Computed values

formula & space group & case & method & remark & result \\
\hline
HfSn2S4Se2 & P-3m1 & - & rev-vdW-DF2 & - & computed minimum direct band gap 1.088 eV \\
AgTi & P-6m2, no. 187 & - & TM & - & mean density of states in a window of roughly ±0.2 eV centred on EF 0.745 states/eV per atom \\
As4O2Se3S & P1, no. 1 & - & DFT-LDA & doubtful: it includes the strain energy of another functional's geometry & ΔE_mix vs. P1 As2OS2 and P1 As2OSe2 9.550 meV atom⁻¹ \\
B5N2Sb2As & Cm, no. 8 & - & AM05 & - & mean density of states in a window of roughly ±0.4 eV centred on EF 0.076 states/eV per atom \\
AuInSn2 & P4mm & - & DFT-LDA & doubtful: it includes the strain energy of another functional's geometry & enthalpy of formation -0.05 eV atom⁻¹ \\
anti-CdI2-type dititanium oxide & - & uniaxial [1-100] strain of +2%, laterally clamped & HISS & - & mean density of states in a window of roughly ±0.2 eV centred on EF 0.234 states/eV per atom; average Fermi velocity 5.394 10⁵ m/s; strain energy per atom 5.738 meV atom⁻¹; axial stress under uniaxial loading (tensile positive) 7.686 GPa \\
indium antimonide (InSb) & I4/m, no. 87 & - & HSE06 hybrid DFT & - & mean density of states in a window of roughly ±0.2 eV centred on EF 0.443 states/eV per atom \\
SrMgSb & I4/mmm, no. 139 & 4 GPa & SOGGA & - & volume 26.4 Å³/atom \\
Ga6P3As2Sb & P-4m2, no. 115 & - & GFN1-xTB (tight binding) & without LO-TO splitting & highest phonon wavenumber at q = 0 (without LO–TO splitting) 323 cm^-1 \\
Cs2AcLaTeS3 & Pm, no. 6 & at the lattice parameters of Cs2AcLaSeS3 & SCAN+rVV10 & - & computed VBM–CBM gap 2.09 eV \\
CsRb2KH4 & Cmmm, no. 65 & - & r2SCAN meta-GGA & - & hole conductivity effective mass (directional harmonic mean) 0.963 m0; largest normal-mode wavenumber at the simulation cell's Brillouin-zone center 747.1 cm^-1; ΔE_mix vs. Cmmm Rb3KH4 and Cmmm Cs3KH4 0.501 meV atom⁻¹ \\
AgBPbO4 & I-4, no. 82 & - & PBEsol+D3(BJ) & doubtful: it includes the strain energy of another functional's geometry & enthalpy of formation -1.17 eV atom⁻¹ \\
NaLa2TaS6 & P21/c & - & GGA-PBEsol & - & enthalpy of formation -1.66 eV atom⁻¹ \\
BaCu2Bi2 & P4/nmm, no. 129 & - & GGA-PBEsol & without LO-TO splitting & highest phonon wavenumber at q = 0 (without LO–TO splitting) 161 cm^-1 \\
ordered Mg0.5Hg0.5Te & Pmn21, no. 31 & 3 GPa & r2SCAN meta-GGA & without LO-TO splitting & highest phonon wavenumber at q = 0 (without LO–TO splitting) 287 cm^-1 \\
HfSnPtS6 & P312, no. 149 & - & rVV10 & - & electron effective mass m* 0.71 m0 \\